{"compound": "m-hafnium dioxide", "system": "C-Sn pair (C_O–Sn_Hf), charge +1, spin 1/2, on the O site with 3 Hf at a mean 2.08 Å, about C1 symmetry, nucleus: O with 2 Hf at 1.99 to 2.10 Å and 1 Sn at 2.06 Å, 2.8 Å from the atom with the most spin", "method": "HSE06", "remark": "this charge is never the stable one", "net p spin on the atom (in its PAW sphere) [electrons]": 0.013}
{"compound": "ordered GeSe0.25S0.75", "space_group": "P-1", "system": "substitutional In on the Ge site, chemically ordered alloy, 2i position with 3 sulfur neighbours averaging 2.44 Å away, growth most favourable to incorporation there, indium and germanium chemical potentials of -1.13 and 0 eV with respect to their elemental values", "method": "r²SCAN+rVV10 with HSE06 band edges", "remark": "not checked against measurements", "formation energy with Fermi level at valence band top (charge 0) [eV]": 0.88, "formation energy with Fermi level at valence band top (charge -1) [eV]": 1.49, "formation energy with Fermi level in mid gap [eV]": 0.68}
{"compound": "As_Ga in the vicinity of the Al2O3/GaAs(001) (As-terminated) interface", "system": "2.5 Å into the GaAs from interface 2, the lower As-terminated (001) face of GaAs against Al2O3, at a site bonded to 4 As, Fermi level at the VBM of GaAs, against grey As and α-Ga", "method": "HSE06", "remark": "one site in one model; a hybrid's energy for a metal is a doubtful reference; not checked against measurements", "formation energy (charge +2) [eV]": 1.42, "formation energy (charge +1) [eV]": 1.54, "formation energy (charge 0) [eV]": 1.66}
{"compound": "Ti substituting for Al at the Σ3 (112)[1-10] symmetric tilt grain boundary in L12 Al3Sc", "system": "0.61 solute atoms per nm²", "method": "LAK + Landauer transport", "remark": "the same calculation in r2SCAN missed its lab check on pure metals' clean boundaries; may not be converged", "specific resistance added to the clean boundary's [fΩ m²]": -0.040, "specific resistance [fΩ m²]": 1.74, "mean electron reflection probability [%]": 49.3, "Landauer conductance per area [×10¹⁵ S/m²]": 0.2843}
{"compound": "metathesis reaction GeH4 + SiCl4 → GeH3Cl + SiHCl3 in the gas phase", "method": "ωB97M-V//ωB97X-D3(BJ)", "remark": "not checked against measurements", "activation enthalpy at 298 K (from separated reactants, singlet path) [kJ/mol]": 202.0}
{"compound": "amorphous phase of As2Se3", "system": "reaction As-As + HF → As-F + H-As of one molecule with one As-As bond, lowest among the bonds of this kind examined", "method": "rev-vdW-DF2 on r²SCAN+rVV10 geometries", "remark": "the same calculation in r2SCAN+rVV10 missed its lab check on reaction energies; a learned potential made the glass", "reaction energy (from the free gas and the empty glass, negative if favourable) [eV]": 0.00}
{"compound": "gaseous Ga(allyl)Me", "system": "name: (allyl)(methyl)gallium", "method": "G0W0@ωB97X-D3(BJ)//ωB97X-D3(BJ)", "remark": "not checked against measurements", "binding energy of occupied level 7 (counted from the highest, with levels of like energy grouped) [eV]": 13.2, "binding energy of occupied level 8 (counted from the highest, with levels of like energy grouped) [eV]": 13.6, "binding energy of occupied level 9 (counted from the highest, with levels of like energy grouped) [eV]": 13.9, "binding energy of occupied level 10 (counted from the highest, with levels of like energy grouped) [eV]": 14.6, "binding energy of occupied level 11 (counted from the highest, with levels of like energy grouped) [eV]": 15.9, "binding energy of occupied level 12 (counted from the highest, with levels of like energy grouped) [eV]": 18.4}
{"compound": "beryllium- and silicon-codoped wurtzite GaN, with 8.33% and 8.33% of cation sites occupied, respectively", "system": "unstressed, disorder represented by a single Ga40Be4Si4N48 quasirandom cell", "method": "r²SCAN+rVV10", "mean bond length of Be [Å]": 1.802}
{"compound": "near-interface oxygen vacancy in the Al2O3/In-terminated InAs(001) stack", "system": "0.4 Å into the amorphous Al2O3 from interface 1, the upper cation-terminated (001) face of InAs against Al2O3, total charge 0, reaction: the O vacancy + H2 → 2 H on its cations", "method": "RPBE + transition-state theory with a kT/h prefactor", "remark": "one path at one site in one model; the H2 is bound to the site; an end point may not be fully relaxed; may include a change elsewhere in the stack; not checked against measurements", "log10 of the zero-point-corrected reverse rate per second (at 125 °C)": 3.3, "log10 of the zero-point-corrected reverse rate per second (at 400 °C)": 7.4}
{"compound": "low-cristobalite SiO2(101) (single-silanol coverage: 4.9 nm⁻²)", "system": "band of the bend of OH bonded to Si (mixed with the bend of OH bonded to B; one mode per cell) at the reacting site after the step B-O-H* + Hf(NMe2)4 → B-O-Hf(NMe2)3* + HNMe2 (earlier: BCl3 binds at O-H and loses Cl as HCl, then H2O replaces the grafted group's Cl with OH, releasing HCl (twice)), supercell cross-section 1.6 nm²", "method": "rev-vdW-DF2", "remark": "such values missed their lab check in r2SCAN+rVV10; the product may have lower forms", "harmonic wavenumber [cm-1]": 1061}
{"compound": "SiC", "space_group": "P63mc", "system": "Nb on Si's site at the Si core of the basal 90° Shockley partial, 4H polytype, Burgers vector 1/3⟨1-100⟩, line along ⟨11-20⟩, glide plane (0001), core structure: glide set, with the double-period reconstruction, one defect per 12.3 Å of line", "method": "HSE06 on r²SCAN geometries", "remark": "the same calculation in r2SCAN missed its lab check in Si", "binding energy to the dislocation (positive if they attract, Fermi level 0.6 eV above the valence band) [eV]": 1.00, "binding energy to the dislocation (positive if they attract, Fermi level 2.91 eV above the valence band) [eV]": 1.68}
{"compound": "metathesis reaction PtH2F4 + AlH3 → PtH3F3 + AlH2F in the gas phase", "method": "r²SCAN-D4//ωB97X-D3(BJ)", "remark": "not checked against measurements; a species has a lower, rearranged form; strong spin-orbit coupling is left out", "reaction enthalpy at 298 K [kJ/mol]": -6.0}